DFT results

With r2SCAN+rVV10, we obtain for TlY(C2O4)2·4H2O (I41/a) a magnetic moment of 0.0 μ_B/atom.
Calculations on As1 Au10 C12 P1 Zr24 (P21/m, #11) with r2SCAN (remark: the magnetic order is undecided) yield a magnetic moment of 0.0 μ_B/atom.